formula	symmetry	case	functional	result
Li₂ThSnS₄	P2/m, monoclinic	-	DFT (r2SCAN)	E_hull 83 meV per atom; atomisation energy per atom 4.50 eV per atom; mass density 4.59 g/cm^3; SOC-corrected formation energy -1.470 eV per atom
Y₂Pd₅Ge₃	Cmc2₁, orthorhombic	-	DFT (r2SCAN)	average volume per atom 17.6 Å^3/atom
ZnGa₂TeSe₃	P1, triclinic	-	r²SCAN+rVV10	calculated lowest direct bandgap including spin-orbit interaction 1.62 eV
PtSiAs	Pbca, orthorhombic	-	DFT (r2SCAN)	mean Bader basin volume V_Bader of Pt 21.2 Å^3; mean Bader basin volume V_Bader of Si 11.2 Å^3; mean Bader basin volume V_Bader of As 19.2 Å^3
TiTa₄W₃	Pmmm, orthorhombic	-	DFT (r2SCAN)	Ta–W nearest-neighbor distance 2.76 angstrom; Ti–Ta nearest-neighbor distance 2.80 angstrom
La6Si2ON	Fm-3m	-	DFT (r2SCAN)	zz component of the N electric-field-gradient tensor in its principal axis system 0.00 ×10²¹ V/m²
TiPdCd	P4/nmm	-	DFT (r2SCAN)	hyperbolic spectral bandwidth Δ(ħω) 0.00 eV; average interband ε₂ between 800 and 2500 nm 36
Ca2Ni2Ir	C2/c	193Ir Mössbauer spectrum	DFT (r2SCAN)	Ir Mössbauer isomer shift with respect to iridium metal 1.89 mm/s
FeIr2	P-3m1	-	DFT (r2SCAN)	bare Drude plasma energy 6.20 eV; unscreened plasma energy (minimum over polarisation directions) 3.77 eV; plasmonic quality factor −ε1/ε2 at 633 nm 0.64; fraction of incident sunlight absorbed by an opaque specimen 25 %; luminous transmittance T_lum for a 10 nm thin film 15 %; hyperbolic spectral bandwidth Δ(ħω) 0.00 eV
Bi₂WO₄(TeO₃)₂	C2/c, monoclinic	-	r²SCAN+SOC	Eg (r2SCAN+SOC) 2.83 eV
V₅Mn₆Ge	Cmmm, orthorhombic	-	DFT (r2SCAN)	enthalpy of formation -0.25 eV per atom
Na₂MnTiF₈	Cmmm, orthorhombic	-	r²SCAN+U	mean Bader basin volume V_Bader of Na 8.0 Å^3; mean Bader basin volume V_Bader of Mn 11.6 Å^3; mean Bader basin volume V_Bader of Ti 6.5 Å^3; mean Bader basin volume V_Bader of F 16.0 Å^3